We ran HSE on the trigonal NiBiTe(11-20) surface [P3m1] (film thickness 16.0 Å) and found that its vacuum work function is 4.68 eV.
When the orthorhombic Ni5Ge(100) surface [Cmmm] (film thickness 3.5 Å) is calculated with HSE (remark: doubtful), the vacuum work function is 4.55 eV.